Computed values

* GaN, Zn_Ga-F_i complex, minimum-energy configuration at every charge state: hybrid DFT (HSE06) (remark: not checked against measurements) transition level above the valence band top at a hydrostatic volume change of -1.5% (0/-1) 1.337 eV, transition level above the valence band top at a hydrostatic volume change of +1.5% (0/-1) 1.333 eV, transition level above the valence band top at -2% biaxial strain in the (001) plane (0/-1) 1.083 eV, transition level above the valence band top at -1% strain under uniaxial stress along [100] in the most favourable orientation (0/-1) 1.309 eV, transition level above the valence band top at +1% strain under uniaxial stress along [100] in the most favourable orientation (0/-1) 1.385 eV
* low quartz (SiO2), C_Si-Hf_Si complex, minimum-energy configuration at every charge state: hybrid DFT (HSE06) (remark: the supercell may bias an open shell's anisotropy; not checked against measurements) transition level above the valence band top at a hydrostatic volume change of -1.5% (+1/0) 1.142 eV, transition level above the valence band top at a hydrostatic volume change of +1.5% (+1/0) 1.268 eV, transition level above the valence band top at -2% biaxial strain in the (001) plane (+1/0) 1.027 eV, transition level above the valence band top at +2% biaxial strain in the (001) plane (+1/0) 1.425 eV, transition level above the valence band top at -1% strain under uniaxial stress along [100] in the most favourable orientation (+1/0) 1.103 eV, transition level above the valence band top at +1% strain under uniaxial stress along [100] in the most favourable orientation (+1/0) 1.199 eV
* α-Al2O3, Cl_O-Ge_Al complex, minimum-energy configuration at every charge state: hybrid DFT (HSE06) (remark: the supercell may bias an open shell's anisotropy; not checked against measurements) transition level above the valence band top at a hydrostatic volume change of -1.5% (-1/-2) 7.671 eV, transition level above the valence band top at a hydrostatic volume change of +1.5% (-1/-2) 7.402 eV, transition level above the valence band top at -2% biaxial strain in the (001) plane (-1/-2) 7.647 eV, transition level above the valence band top at +2% biaxial strain in the (001) plane (-1/-2) 7.181 eV, transition level above the valence band top at -1% strain under uniaxial stress along [100] in the most favourable orientation (-1/-2) 7.544 eV, transition level above the valence band top at +1% strain under uniaxial stress along [100] in the most favourable orientation (-1/-2) 7.475 eV